{"compound": "InAl3O6", "space_group": "R3, rhombohedral", "method": "DFT-LDA", "remark": "doubtful: it includes the strain energy of another functional's geometry", "energy of mixing ΔE_mix (reference states: In2O3 and Al2O3, both in space group R-3c) [meV/atom]": 50.00}
{"compound": "InAlO3", "space_group": "R3c, rhombohedral", "method": "RPBE", "remark": "doubtful: it includes the strain energy of another functional's geometry", "energy of mixing ΔE_mix (reference states: In2O3 and Al2O3, both in space group R-3c) [meV/atom]": 57.31}